KMg₄SbBi₂ in No. 123, uniaxial strain ∥ [001]: +2.4%, transverse dimensions constant | TM | computed minimum vertical band gap 0.852 eV
VFe₄AlSi₂ in No. 166 | vdW-DF3-opt2 | orientationally averaged effective hole mass (harmonic average) 0.354 m_e
Sc2In2Al3N7 in R3m | optPBE-vdW | computed band gap 0.97 eV
Ti₃Se₂S₄ in No. 12, external pressure of 2 GPa | r2SCAN+D3(BJ) | volume per atom 19.1 Å³/atom
aluminum monosulfide in No. 194, external pressure of 1.5 GPa | HSE06+D3 | a 3.522 angstrom | lattice constant c 15.58 angstrom | density 2.342 g cm⁻³ | average nearest-neighbour interatomic distance 2.290 angstrom | minimum first-shell coordination distance d_min of S 2.290 angstrom | maximum distance from S to its first-shell neighbors 2.290 angstrom
CsVOBrCl₃ in No. 1 | r2SCAN+D3(BJ)-ATM (remark: doubtful) | electron band mass 3.04 m_e
NbRuPdCu in No. 47 | HSEsol | density of states within about 0.2 eV of the Fermi energy 0.173 states/eV per atom | average band velocity magnitude at E_F 5.584 10⁵ m/s
ScIrRh₆ in No. 225 | DFT (r2SCAN) | density of states within about 0.2 eV of the Fermi energy 0.865 states/eV per atom
KLiO in No. 64 | DFT (r2SCAN) | maximum distance from K to its first-shell neighbors 3.432 angstrom
LiInTe2 in R-3m | DFT-PBEsol | Debye temperature from elastic constants 205.6 K
NbMo₇ in No. 65 | PET-OMAD-S (machine-learned potential) | lowest optical-branch frequency at the BZ center (negative for an imaginary mode) 158.0 cm⁻¹
Zr₂VB₄ in No. 71, (001) in-plane biaxial strain of +2.4%, no out-of-plane cell relaxation | PET-OMAD-S (machine-learned potential) | lowest optical-branch frequency at the BZ center (negative for an imaginary mode) 179.2 cm⁻¹